First-principles data

formula & symmetry & system & theory & result \\
\hline
tantalum vanadium oxide (Ta$_{2}$VO$_{6}$) & P-31m, #162 & (11-20) slab, 5.2-Å-thick slab & LDA+U & largest atomic spin magnetic moment 2.301 μB \\
ordered CrGaSe$_{0.5}$S$_{2.5}$ & Cm, #8 & - & HSE06 hybrid DFT & largest atomic spin magnetic moment 3.089 μB \\
Nd$_{2}$CN$_{2}$O$_{2}$ & P-3m1, #164 & - & PBEsol+SOC & largest atomic spin magnetic moment 2.791 μB; largest orbital moment magnitude on any atom 1.656 μB \\
Gd2GeO5 & P21/c & - & OFR2 & largest atomic spin magnetic moment 6.653 μB \\